DFT results

We ran HSE06 on bismuth triborate (BiB3O6) (C2, no. 5) (temperature: 300) and found that its HSE06 lattice thermal conductivity κ_lat in the c direction at 300 K from the phonon Boltzmann equation is 2.59 W/m-K.
When Ti2Al2O7 (P1, no. 1) is calculated with r2SCAN, the theoretical density is 3.79 g cm⁻³ and the E_coh is 6.60 eV/atom.
As measured, CrS (monoclinic, C2/c) has an ordered moment of 3.4 μB (for Cr, neutron diffraction). When CrS (P21/c) is calculated with r2SCAN, the maximum magnetic moment on an individual atom is 3.27 μ_B, the magnetisation μ0M is 0.00 T and the FM stabilisation energy against the most favourable competing order is -116 meV per magnetic atom.
When Ir2Zr2SbAs (P-4m2, no. 115) (compare: mixture) is calculated with RPBE, the electronic band gap from the Hammer–Hansen–Nørskov (RPBE) functional is 0.63 eV.
When CuCr2As2 (P3m1, no. 156) is calculated with r2SCAN+rVV10, the total magnetic moment per atom is 0.01 μB per atom.
Experimentally, Fe5Si3 (P63/mcm) has a density of 6.55 g/cm³ (hexagonal). We ran r2SCAN on Fe5Si3 (P63/mcm) and found that its theoretical density is 6.61 g cm⁻³, its decomposition energy (negative if stable) is 6 meV/atom, its E_coh is 4.91 eV/atom and its density of states at the Fermi energy is 0.56 per eV per atom.
When Ga2Fe3Mn6Ti6Si (P-3m1, no. 164) is calculated with r2SCAN, the shear elastic modulus is 92 GPa and the modulus of elasticity is 216 GPa.
We ran HSE06 on CuMn2P3O12 (P-1, no. 2) and found that its calculated direct gap Eg^dir is 2.32 eV, its theoretical density is 3.62 g cm⁻³ and its decomposition energy (negative if stable) is 64 meV/atom.